Simulation summary

compound; system; method; remark; result
Fe_Ga near the Al2O3/GaN(0001) interface; d = 3.4 Å into GaN, interface 1: Ga-polar GaN(0001)/Al2O3; TASK; one site in one model; transition level above valence band of GaN (0/-1) 2.98 eV
Ga vacancy near the interface between SiO2 and GaN(1-100); 0.6 Å deep in GaN from interface 2, site coordinated by 3 N and 1 O; HISS; "one site in one model; a metastable level in HSE06; a nearby site is lower; a lower state of another sort isn't counted; not converged with the cell's size; the same calculation in HSE06 missed its lab check"; transition level above valence band of GaN (-2/-3) 3.22 eV
three-N-backbonded Si dangling bond plus SH near the interface between Si3N4 and the polar faces of GaN; 1.0 Å into amorphous Si3N4 from interface 2 (N face, (000-1), of GaN); r2SCAN; "one site in one model; one charge is only metastable; the glass itself may hold the carrier; a lower structure may be missing; the passivant also bonds to other atoms; the passivant doesn't stay bonded at the defect; the defect moves or rebonds away from this site; a nearby site is lower; a lower state of another sort isn't counted; the same calculation in HSE06 missed its lab check"; transition level above valence band of GaN (+2/+1) 2.86 eV